Calculated properties

Within DFT (LDA), Ca2Mg6Y (P6/mmm, no. 191) (remark: doubtful) is found to have an average DOS within approximately ±0.2 eV of the Fermi level of 0.799 states/eV per atom.
Within DFT (r2SCAN), a sulfur substitutional on antimony (site 1 of 2) in In5AlP4Sb2 (P3m1, no. 156) (1 of 6 replaced) is found to have an energy of substitution of -0.69 eV.
As substituting for Sb in ZrPd2Sb (P63/mmc) (1 in 8) was studied in AM05 (remark: doubtful: it includes the strain energy of another functional's geometry), where its energy of substitution equals 0.26 eV.
CuSbS (Pnma, no. 62) was studied in SOGGA (remark: doubtful: it includes the strain energy of another functional's geometry), where its formation enthalpy equals -0.11 eV/atom.
Within DFT-PBEsol, the (10-10) surface of Mg2RuGa (P63/mmc) (7.5 Å film) is found to have a work function φ of 3.57 eV.
Neutral antisite nickel on the silicon sublattice (site 2 of 2) in RuCoNi2Si8 (I4/mmm, no. 139) (supercell size: 24 atoms, reference: pure elements) was studied in DFT-PBEsol (remark: doubtful: it relaxed to a cell whose proportions differ from the given one's by over 8%), where its E_form equals 0.98 eV.
Within r²SCAN+rVV10, CsCuF3 (P4/mbm) is found to have a formation enthalpy of -2.39 eV/atom.
WSi5C6 (Pmm2) was studied in DFT (r2SCAN), where its length of lattice vector a equals 3.057 Å, its b lattice parameter equals 9.466 Å and its lattice parameter c equals 4.470 Å.
Within r²SCAN+D3(BJ), Ga2TeSe4 (C2/m) is found to have a formation enthalpy of -0.50 eV/atom.
Within hybrid DFT (HSE06), Zr6C4NO (C2/m, no. 12) is found to have a calculated E_gap of 0.00 eV.
Within DFT (r2SCAN), a (100) slab of Cs2AsF5 (I4mm, no. 107) (film 9.9 angstroms in thickness) is found to have an IP of 6.33 eV.
Within HSE03, In substituting for Sb in Zr6CuSb2 (P-62m) (16.7% In) is found to have an average DOS within approximately ±0.4 eV of the Fermi level of 0.717 states/eV per atom.